DFT results

Task: estimate the PBEsol ΔSCF on r²SCAN+rVV10 geometries result for a surface Mo atom (bonded to H and 10 Mo; level with the adsorbate-free surface's top heavy atom; one of 2 alike) beside reacted HexSH (split into C6H13S (on Mo) and H (on Mo)) on adsorbate-free Mo (110) facet (coverage 0.89 per nm²) (remark: its lab check passed, but had no case like this; other products may be lower).
Answer: Mo 3d5/2 core-level binding energy (CLBE, Fermi-level reference, aligned to one measured peak) 227.72 eV and ΔBE(Mo 3d5/2) vs. the substrate peak -0.18 eV